Calculated properties

optB86b-vdW on r2SCAN geometries gives a molybdenum interstitial defect in cubic cobalt silicide (CoSi2) (#225) (remark: not checked against measurements) an impurity formation energy of Mo with μ_Mo = E_bulk(Mo) of 0.33 eV.

optB86b-vdW on r2SCAN geometries predicts that Mg on Si's site in WSi2 (I4/mmm) (remark: not checked against measurements; may not be converged with the cell's size) has a dissolution energy of Mg with elemental bulk Mg and Si as reference states of 1.09 eV.

PBE0-D3(BJ) on r2SCAN+rVV10 geometries predicts that one CH4 molecule in hydrogenated amorphous silicon carbide (SiC:H) with 42% H (modelled as Si40C44H60) (at one cell's lowest site, centred 1.65 Å from the nearest atom of the undisturbed glass, closest contact H to H 1.92 Å) (remark: not checked against measurements; the glass is a bond-switching model) has an incorporation energy E_inc (free-gas reference, negative means bound) of 0.28 eV.

PBEsol on r2SCAN geometries predicts that gold replacing molybdenum in tetragonal molybdenum nitride (Mo2N) (#141) (remark: not checked against measurements; the host's order may not be its lowest; the perfect host can distort, which makes this less sure; may not be converged with the cell's size) has a dissolution energy of Au with elemental bulk Au and Mo as reference states of 1.91 eV.

RPBE on r2SCAN geometries predicts that Cu_i in amorphous WN (initial guess: largest voids, structure relaxed, mean across sites) (remark: not checked against measurements; a learned potential made the glass) has a solution energy with bulk copper as the reference state of 1.09 eV.

rev-vdW-DF2 on r2SCAN+rVV10 geometries predicts that one N2 molecule in hydrogenated amorphous silicon carbon nitride (SiCN:H) with 21 at.% H (model composition Si46N32C26H28) (energetically preferred site in one glass model, centered 1.79 Å from the nearest atom of the unperturbed network, closest approach N–H at 2.41 Å) (remark: not checked against measurements; the glass is a bond-switching model; bonds of the glass change; for the intact gas, which may also react with the glass; counted from a lower form of the glass) has an incorporation energy E_inc (free-gas reference, negative means bound) of -0.20 eV.

DFT-r2SCAN predicts that interstitial In in NiSi (Pnma) (remark: not checked against measurements; it pushes an atom of Ni off its site) has an impurity formation energy of In with μ_In = E_bulk(In) of 3.84 eV.

RPBE on r2SCAN geometries gives molybdenum replacing tungsten in trigonal tungsten carbide (W2C) (#162) (element-rich limits at μi = μi(pure element) or where a vacancy formation energy reaches zero, other compounds neglected) (remark: not checked against measurements) a Mo impurity formation energy in the W-rich limit, referenced to bulk Mo of -0.25 eV and a Mo impurity formation energy in the C-rich limit, referenced to bulk Mo of -0.31 eV.

r2SCAN+rVV10 on rescaled r2SCAN geometries gives one O atom captured by the Al monovacancy in tetragonal Ti-Al compound TiAl (#123) (O with 1 Al and 4 Ti neighbors, one Ti leaving its site to form the antisite Ti_Al, incl. vacancy formation, μ_O from H2O consumed and H2 released, μ_Al from pure Al) (remark: not checked against measurements; run without spin, though r2SCAN would give the crystal moments) an E_sol (no ZPE) of 0.37 eV and a ZPE-corrected solution energy (ZPE from r2SCAN) of 0.15 eV.

DFT-r2SCAN predicts that one Sb interstitial in FSG (SiOF) with 7% F (charge q = +3, EF − E_VBM = Eg/2, mean of the per-cell minimum-energy sites) (remark: not checked against measurements; the glass is a bond-switching model) has a solution energy with bulk antimony as the reference state of 8.01 eV and an insertion energy relative to an isolated Sb atom of 5.47 eV.

r2SCAN+rVV10 on r2SCAN geometries predicts that an extra Rh atom in fluorosilicate glass (SiOF) with 7% F (charge 0, mean over cells' lowest sites) (remark: not checked against measurements; the glass is a bond-switching model) has a solution energy with bulk rhodium as the reference state of 4.23 eV and an insertion energy relative to an isolated Rh atom of -1.56 eV.

r2SCAN+rVV10 on rescaled r2SCAN geometries gives one O atom captured by the Ti monovacancy in orthorhombic titanium silicide (TiSi2) (#70) (O adjacent to 2 Si, relative to the defect-free crystal and gas-phase O2, pure Ti as reservoir for the removed Ti) (remark: not checked against measurements) an E_sol (no ZPE) of 1.50 eV and a ZPE-corrected solution energy (ZPE from r2SCAN) of 1.52 eV.